formula, space group, system, functional, remark, ⁶⁷Zn isotropic hyperfine interaction A_iso [MHz], ⁶⁷Zn dipolar hyperfine coupling T (A∥ = a_iso + 2T) [MHz]
wurtzite ZnO, P63mc, "In on Zn's site next to N on O's site, charge +1, spin 1/2, about C1 symmetry, nucleus: Zn with 3 O at 1.93 to 1.96 Å and 1 N at 2.12 Å, 2.12 Å from the atom with the most spin", DD-PBE0 on HSE06 geometries, the isotropic part lacks core polarization, -28.5, 10.3
wurtzite AlN, P63mc, "Mg on Al's site next to Zn on Al's site, charge -1, spin 1/2, about Cs symmetry, nucleus: Zn with 4 N at 1.97 to 2.11 Å, part of the defect, 2.11 Å from the atom with the most spin", DD-PBE0 on HSE06 geometries, the isotropic part lacks core polarization, -46.5, 8.87